First-principles data

rev-vdW-DF2 predicts that the bond scission of adsorbed RuCl(CO)2 that gives Ru(CO)2* and Cl* on ruthenium (0001) (remark: this method puts whole depositions too far uphill) has an energy of reaction with all species adsorbed separately of -0.51 eV.